DFT results

| formula | symmetry | system | functional | result |
|---|---|---|---|---|
| rhombohedral PtCo3Ni | R3m, No. 160 | uniaxial [010] strain of +1.5% | HSEsol | average DOS within approximately ±0.2 eV of the Fermi level 0.269 states/eV per atom; electron spin polarization in an energy window around E_F -11.44 %; largest on-site spin moment 2.291 μ_B; strain-induced change in total energy -30.04 meV atom⁻¹; axial stress under uniaxial loading (tensile positive) -1.847 GPa |
| rhombohedral La6IrO12 | R-3, No. 148 | (0001)-plane biaxial strain: +3% | SevenNet-l3i5+D3(BJ) (machine-learned potential) | strain-induced change in total energy 16.55 meV atom⁻¹; average in-plane normal stress (+ tensile, − compressive) 5.282 GPa |